Sn2CdPbTe4 in C2/m, (010) surface, slab thickness = 11.1 Å
functional: HISS
calculated band gap: 0.69 eV

SnAs in R3m, two-dimensional crystal, number of layers: 2
functional: r²SCAN+D3(BJ)
calculated band gap: 0.71 eV

Bi3Mg4Rb4As in I4mm
functional: DFT-PBEsol
electron effective mass: 0.07 electron masses

Zn3CuSr in C2/c
functional: DFT-PBEsol
density of states within about 0.4 eV of the Fermi level: 0.524 states/eV per atom

CsBr3 in Pnma, (010) surface, slab thickness = 9.8 Å
functional: HISS+SOC
calculated smallest direct gap: 3.671 eV

D019 GaFe3, (10-10) surface, slab thickness = 4.4 Å
functional: GAM
magnetic moment: 1.91 μB per atom

PdTi5Sb2 in I4/mcm
functional: DFT-r2SCAN
lattice constant a: 10.45 Å
lattice constant c: 5.204 Å
density: 6.883 g/cm³
mean distance to the nearest neighbour: 2.705 Å
shortest distance between two atoms: 2.602 Å

HfFeIrGa in F-43m, (110) surface, 6.5 Å film
functional: DFT-PBEsol
work function: 4.54 eV

Ni3PtFe3Mn in P4mm, (110) surface, slab thickness = 3.7 Å
functional: DFT-r2SCAN
remark: doubtful
spin polarisation near the Fermi level: -59.16 %

AlFe3, (10-10) surface slab, ~9 Å thick ({10-10} of the parent hexagonal lattice)
functional: DFT-r2SCAN
work function: 4.61 eV

AlAsO4 in Cmmm, (100) surface, slab thickness = 6.0 Å
functional: DFT-PBEsol
ionization energy: 7.99 eV

RuBa2O2Se2 in C2/m
functional: r²SCAN+D3(BJ)-ATM
magnetic moment: 0.29 μB per atom

IrLiRb2H6 in P-3m1, (11-20) surface, slab thickness = 8.9 Å
functional: DFT-HSE06
calculated band gap: 3.11 eV

Al6WTi in C2/m
functional: DFT-r2SCAN
density of states within about 0.4 eV of the Fermi level: 0.240 states/eV per atom

Ir2Ru2La2As3P in C2
functional: OFR2
density of states within about 0.4 eV of the Fermi level: 0.524 states/eV per atom

Ge2SiN4 in R3m
functional: SevenNet-0 (machine-learned potential)
volume: 9.6 Å³ per atom

SnGeSi2O8 in P2/m, neutral Ge vacancy, 48-atom cell, from the pure elements
functional: N12
remark: doubtful: it includes the strain energy of another functional's geometry
formation energy: 11.64 eV

ordered Hg0.6Zn0.4Te in C2, (100) surface, slab thickness = 5.0 Å
functional: DFT-PBEsol
ionization energy: 5.04 eV

Nb2TaN3 in P-3m1, neutral N vacancy defect (site 2 of 4), cell size N_atoms = 48
functional: DFT-PBEsol
density of states within about 0.4 eV of the Fermi level: 0.258 states/eV per atom

NbS2H in R3m, two-dimensional crystal, 1 ML
functional: r²SCAN+D3(BJ)
formation energy: -0.98 eV per atom

TaW3 in P4/mmm, Mo substituting for W (next to 8 W), 1 in 24
functional: DFT-PBEsol
substitution energy: 0.03 eV

SrTeO4 in P2/c, (010) surface, 18.1 Å film
functional: HISS
calculated smallest direct gap: 4.798 eV

CuZr4C2N in R-3m, neutral C vacancy defect, cell size N_atoms = 32
functional: DFT-r2SCAN
remark: doubtful: the cells may differ in a second way, such as a distortion that only some of them made, so their differences needn't come from the stated change
largest shift of a host atom: 0.326 Å

AlCu3 in P3m1
functional: r²SCAN+SOC
density of states within about 0.4 eV of the Fermi level: 0.294 states/eV per atom

Nb3SnS6 in P6322
functional: DFT-r2SCAN
density of states within about 0.4 eV of the Fermi level: 0.327 states/eV per atom

Sn3TaS2Se6 in P3m1, neutral Se on the Sn site (site 3 of 3), cell size N_atoms = 48
functional: DFT (LDA)
density of states within about 0.4 eV of the Fermi level: 0.224 states/eV per atom

Al4CuTi in I4/mmm
functional: HSE12s
density of states within about 0.4 eV of the Fermi level: 0.562 states/eV per atom

RuTiP in P-62m
functional: rMS-RPBEl
density of states within about 0.2 eV of the Fermi level: 0.701 states/eV per atom

VNbO4 in C2/c, neutral O vacancy (3-fold site), 24-atom cell
functional: DFT-PBEsol
remark: doubtful: the moment doesn't fit the electron count, so bands are partly filled on this k-mesh
density of states within about 0.4 eV of the Fermi level: 0.448 states/eV per atom
spin polarisation near the Fermi level: 43.48 %
net spin moment of the cell: 7.28 μB
largest spin moment on one atom: 1.426 μB

Fe2LaSi, (11-20) surface slab, thickness: approx. 8 Å, indexing: ordered cell, substitution: Mn for outermost Fe
functional: DFT-HSE06
magnetic moment: 1.46 μB per atom

GaSc3 in P6_3/mmc
functional: DFT (LDA)
remark: doubtful: it includes the strain energy of another functional's geometry
formation energy: -0.35 eV per atom

4Hb-TaSe2 in P63/mmc, V substituting for Ta (site 2 of 2), 6.25% V
functional: r²SCAN+D3(BJ)-ATM
density of states within about 0.4 eV of the Fermi level: 0.419 states/eV per atom
spin polarisation near the Fermi level: -5.42 %
largest spin moment on one atom: 1.749 μB